PBE+D3(BJ) run on NbSnSe4 (#164) finished: formation energy = -0.54 eV/atom
PBE0 run on ordered Cd0.5Hg0.5S (#115), on the lattice of CdHgSe2 finished: calculated smallest direct gap = 1.420 eV
DFT-r2SCAN run on CdP2 (#14) finished: density = 4.113 g/cm³, mean distance to the nearest neighbour = 2.306 Å, lattice constant a = 9.496 Å, lattice constant b = 7.628 Å, lattice constant c = 7.953 Å, β of the conventional cell = 102.1 °; vs lab value: CdP2 (tetragonal): density = 4.19 g/cm³
DFT-HSE06 run on HfSnSeS3, 2D slab, -1.6% uniaxial strain in its plane, at right angles to a shortest lattice vector finished: electron affinity = 6.01 eV
MACE-MPA-0 (machine-learned potential) run on RuNiSi2 (#4), +2% biaxial strain in the (001) plane finished: energy relative to the unstrained cell = 8.536 meV/atom, mean in-plane stress, positive in tension = 5.422 GPa
DFT-PBEsol run on HfNbCN (#160), +4.5% biaxial strain in the (0001) plane finished: strain normal to the (0001) plane = -3.290 %
SevenNet-0 (machine-learned potential) run on EuNb2O6 (#123) finished: elastic constant C44 = 15.89 GPa, Poisson's ratio (Hill average) = 0.368
DFT (LDA) run on Pb2NbTiO6 (#123), +3.6% biaxial strain in the (110) plane (remark: doubtful) finished: energy relative to the unstrained cell = 27.08 meV/atom